Computed values

According to PBE+D3, In2GaAl3N6 in Cm (+3% shear strain between [100] and [010]) (remark: doubtful) has a directionally averaged hole effective mass (harmonic mean) of 1.133 m₀.
At the bond-order (force field) level, ZnTe in F-43m (-1.6% uniaxial strain along [001]) shows a strain energy E_s of 0.897 meV atom⁻¹ and an applied uniaxial stress (σ > 0 for tension) of -0.642 GPa.
At the HSEsol level, AgCuCl2 in P3m1 (at 2 GPa) shows a calculated direct band gap of 1.937 eV.
At the PET-OMat-S (machine-learned potential) level, WRuO4 in P-421m (+2% biaxial strain in the (001) plane) shows a strain energy E_s of 11.32 meV atom⁻¹ and a mean in-plane stress (negative in compression) of 7.846 GPa.